Calculations on tin arsenide (P63/mmc) with DFT-HSE06 yield a calculated band gap of 0.00 eV.

With DFT-HSE06, we obtain for SnHf5Sb2(101) (I4/mcm) (10.0 Å film) a density of electronic states g(E) within roughly 0.2 eV on either side of the Fermi level of 0.536 states/eV per atom.

Calculations on InSb3S6 (Cmc21) with TASK (remark: doubtful) yield a m_e* of 0.62 m_e.

With SCAN, we obtain for a neutral Se vacancy (site 6 of 7) in Sn2Ge2SSe7 (P3m1) (36-atom cell) a calculated HOMO-LUMO energy gap ΔE_HL of 0.000 eV.

Calculations on a substitutional Ir impurity (Ir_Au) in gold (1 in 27) with vdW-DF2 (remark: doubtful) yield a density of electronic states g(E) within roughly 0.4 eV on either side of the Fermi level of 0.282 states/eV per atom.

With SevenNet-l3i5 (machine-learned potential), we obtain for a neutral As-on-Ga antisite defect (As_Ga) in Al4GaInAs6 (P3m1) (48-atom cell, from the pure elements) a defect formation enthalpy ΔH_f of 1.05 eV.

With PET-OMat-S (machine-learned potential), we obtain for Si substituting for Ga (site 2 of 5) in InGa5N5As (Cm) (1 in 15) a ΔE_sub of -0.34 eV.

Calculations on N-site C (C_N) (next to 5 Ti and 1 Zr) in ordered Hf0.25Zr0.75TiN (Pm) (1 in 8) with DFT-r2SCAN yield an a of 5.187 angstrom, a b-axis lattice constant of 3.180 angstrom, a length of lattice vector c of 10.35 angstrom, an average bond length at the dopant site (6 nearest neighbors) of 2.180 angstrom and a ΔV_atom/V_atom of 0.771 %.

With DFT (LDA), we obtain for Bi2InTi5 (I4/mcm) a density of electronic states g(E) within roughly 0.4 eV on either side of the Fermi level of 1.081 states/eV per atom.

With DFT-r2SCAN, we obtain for a neutral Au-site vacancy (V_Au) (site 1 of 2) in ZnAu2Pt (I-4m2) (32-atom cell) a density of electronic states g(E) within roughly 0.4 eV on either side of the Fermi level of 0.269 states/eV per atom.

Calculations on a neutral Na-site vacancy (V_Na) (site 2 of 3) in WNa3O3F3 (R3) (30-atom cell) with DFT-r2SCAN yield a total spin moment per cell of 1 μ_B and a highest spin magnetic moment among all atomic sites of 0.177 μ_B.

Calculations on Nb-site vanadium (next to 12 Co, 1 Nb and 3 W) in Co8WNb2Ta (P3m1) (1 in 6) with DFT-PBEsol yield a ΔE_sub of 0.33 eV.